V_As near the interface of Al2O3 with cation-terminated In0.5Ga0.5As(001), interface 1 (Al2O3 on the upper cation-terminated (001) face of In0.5Ga0.5As), 2.0 Å into In0.5Ga0.5As, bonded to 2 Ga + 2 In / hybrid DFT (HSE06) (remark: one site in one model; a metastable level; this method missed its lab check) / transition level above valence band of In0.5Ga0.5As (+3/+2): 0.21 eV / transition level below conduction band of In0.5Ga0.5As (+3/+2): 0.31 eV / transition level above valence band of amorphous Al2O3 (+3/+2): 2.59 eV / transition level below conduction band of amorphous Al2O3 (+3/+2): 2.85 eV